crystal; space group; system; functional; remark; average high-frequency dielectric constant; direction-averaged n(0)
Cs2O; R-3m; +3% uniaxial strain along [1-100]; DFT-PBE; doubtful; 4.560; 2.135